Computed values

When the NaAl4Mo3Re4O27 (210) surface [Pmc2_1, orthorhombic] is calculated with r2SCAN, the WF is 5.01 eV.

When the CuSF (-111) surface [P-1, triclinic] is calculated with r2SCAN, the WF is 5.45 eV.

When the C40 niobium disilicide (10-12) surface [P6_222, hexagonal] is calculated with PBEsol, the WF is 4.79 eV. In experiments on NbSi2 (P6222), the work function is 4.18 eV (298 K).

When the (110) surface of CaBe2Zn9 [I41/amd] is calculated with r2SCAN, the WF is 3.93 eV.

We ran r²SCAN+rVV10 on the Pt2Ag (01-12) surface [P-3m1, trigonal] and found that its WF is 5.07 eV.

When the YW2O6 (100) surface [Pmc2_1, orthorhombic] is calculated with r2SCAN, the WF is 4.42 eV.

We ran PBEsol on the YZrRh (101) surface [Pnma, orthorhombic] and found that its WF is 3.23 eV.

When the Sn2Sb (01-11) surface [P-3m1, trigonal] is calculated with r²SCAN+rVV10, the WF is 4.24 eV.